Computed values

PtAl₂ [Fm-3m, cubic], fluorite, sheared on the (111) plane in the [1-10] direction, all other stresses relaxed to zero by r2SCAN → lowest phonon frequency at 7% shear strain (small-supercell wavevectors, translational modes excluded, negative if imaginary) 1.38 THz, lowest phonon frequency at 8.8% shear strain (small-supercell wavevectors, translational modes excluded, negative if imaginary) 0.68 THz